Calculated properties

Q: What does HSE06 give for Cd₂In₂O₅ (R3m, #160)?
A: The m_e* is 0.20 m₀.

Q: What does SCAN+rVV10 give for Bi₄Te₄SO (P2/m, #10)?
A: The m_e* is 0.06 m₀.

Q: What does PBEsol give for FrCs₃CuBr₃ (Amm2, #38)?
A: The m_e* is 0.56 m₀.

Q: What does TASK give for Zr₂Pt₂GaSb (I-42d, #122) (remark: doubtful)?
A: The m_e* is 0.97 m₀.

Q: What does HISS give for Hg₂SiTe₄ (I-42m, #121)?
A: The m_e* is 0.14 m₀.

Task: estimate the r²SCAN-L result for Ca2Pb4Se3S3 (Pmmm).
Answer: m_e* 0.30 m₀

Q: What does r²SCAN give for Cs2KRbCa4Bi4 (I4mm)?
A: The m_e* is 0.19 m₀.

Task: estimate the r²SCAN+D3(BJ) result for Br₄ICl₃ (Imm2, #44).
Answer: m_e* 1.54 m₀

Task: estimate the SCAN result for NaIrS2 (P-3m1).
Answer: m_e* 0.40 m₀

Q: What does r²SCAN+D3(BJ) give for AlGa3S4I4 (Cm) (remark: doubtful)?
A: The m_e* is 0.41 m₀.

Task: estimate the r²SCAN result for ordered KMgAs₀.₅Sb₀.₅ (P4mm, #99).
Answer: m_e* 0.20 m₀

Q: What does PBEsol give for SrPb₃Ba₂B₂N₆ (I4mm, #107) (remark: doubtful: the gap is so narrow that the bands may be inverted)?
A: The m_e* is 0.26 m₀.

Q: What does rev-vdW-DF2 give for BiS₂ (bismuth disulfide) (C2/m, #12)?
A: The m_e* is 0.37 m₀.

Task: estimate the LDA result for cubic perovskite cesium cadmium bromide.
Answer: m_e* 0.13 m₀

Q: What does MS1 give for MgCd3S3Se (Cm)?
A: The m_e* is 0.18 m₀.

Q: What does r²SCAN give for CsRbCd₂OSe₂ (P-1, #2)?
A: The m_e* is 0.24 m₀.

Task: estimate the LDA+U result for a sheet of Ta₂Cr₂O₁₁ (R-3m, #166) (layer number N = 1).
Answer: m_e* 0.68 m₀

Task: estimate the r²SCAN result for CsLaTe₂ (R-3m, #166).
Answer: m_e* 0.57 m₀

Task: estimate the mTASK result for Ba2SH2 (P-3m1).
Answer: m_e* 0.81 m₀

Task: estimate the TASK result for S (sulfur) (C2/c, #15).
Answer: m_e* 1.39 m₀

Q: What does HSE06+D3 give for a sheet of CdAlCl₄ (P-1, #2) (layer number N = 1)?
A: The m_e* is 0.90 m₀.

Task: estimate the r²SCAN+D3(BJ) result for MgI₂ (magnesium iodide) (P3m1, #156).
Answer: m_e* 0.54 m₀

Task: estimate the r²SCAN+D3(BJ) result for ordered K₁.₇₅Na₀.₂₅O (Imm2, #44).
Answer: m_e* 0.41 m₀

Task: estimate the mTASK result for Cs₂HfBr₂Cl₃I (Fmm2, #42) (remark: doubtful).
Answer: m_e* 2.07 m₀